Computed values

| formula | system | functional | remark | mean absolute nuclear quadrupole coupling constant C_Q of oxygen-17 across 29 sites [MHz] | smallest absolute ¹⁷O NQCC (C_Q) of 29 oxygen sites [MHz] | ¹⁷O C_Q magnitude (max of 29 sites) [MHz] | ¹⁷O C_Q magnitude std. dev. (1σ, 29 sites) [MHz] | mean abs(C_Q) of ¹⁷O bonded to 2 In and 1 Zn (4 sites) [MHz] | mean abs(C_Q) of ¹⁷O bonded to 2 In and 2 Zn (5 sites) [MHz] |
|---|---|---|---|---|---|---|---|---|---|
| amorphous ternary oxide containing indium and zinc in a mole ratio of 1 to 1 | O atom (of those within 4 Å) whose 1s level changes most at interstitial H (charge -1) | HSE06 on r2SCAN geometries | such values missed their lab check; a learned potential made the glass; some sites may ionize in a larger cell; some sites aren't minima in HSE06; some sites include a lasting rearrangement of the glass; most sites probably have a lower form | 3.75 | 1.42 | 6.18 | 1.31 | 5.17 | 2.93 |